hexagonal ordered MoTe$_{0.5}$Se$_{1.5}$ (space group P-6m2) was studied in r²SCAN+rVV10, where its mean phonon frequency (Mo) equals 223 cm-1, its mean phonon frequency (Te) equals 145 cm-1 and its mean phonon frequency (Se) equals 186 cm-1.
CrMnAs (space group P4/nmm) was studied in r2SCAN meta-GGA, where its mean phonon frequency equals 159 cm-1, its Debye temperature of the mean phonon frequency equals 306 K, its widest phonon gap equals 0 cm-1, its zero point energy equals 29.7 meV/atom and its isochoric specific heat at 298 K equals 0.389 J/(g K).
NaCl·2H2O (space group P21/c) was studied in r²SCAN+rVV10, where its mean phonon frequency (Na) equals 186 cm-1, its mean phonon frequency (O) equals 359 cm-1, its mean phonon frequency (H) equals 1651 cm-1 and its mean phonon frequency (Cl) equals 130 cm-1.
rhombohedral zinc aluminum sulfide (Zn$_3$Al$_2$S$_6$) (space group R3) was studied in r2SCAN meta-GGA, where its mean phonon frequency (Zn) equals 147 cm-1, its mean phonon frequency (Al) equals 329 cm-1 and its mean phonon frequency (S) equals 267 cm-1.
Within r2SCAN meta-GGA, orthorhombic lanthanum sulfide (LaS$_2$) (space group Pnma) is found to have a mean phonon frequency (La) of 112 cm-1 and a mean phonon frequency (S) of 225 cm-1.
Within r2SCAN meta-GGA, triclinic AgCu$_2$SiF$_8$ (space group P-1) is found to have a mean phonon frequency of 293 cm-1, a Debye temperature of the mean phonon frequency of 561 K, a widest phonon gap of 156 cm-1, a zero point energy of 54.4 meV/atom and an isochoric specific heat at 298 K of 0.589 J/(g K).
Within r²SCAN+rVV10, orthorhombic Lu(OH)$_2$Cl (space group Pnma) is found to have a mean phonon frequency (Lu) of 127 cm-1, a mean phonon frequency (O) of 445 cm-1, a mean phonon frequency (H) of 1655 cm-1 and a mean phonon frequency (Cl) of 173 cm-1.
CaMg2Se3 (space group Immm) was studied in r2SCAN meta-GGA, where its mean phonon frequency (Ca) equals 190 cm-1, its mean phonon frequency (Mg) equals 183 cm-1 and its mean phonon frequency (Se) equals 130 cm-1.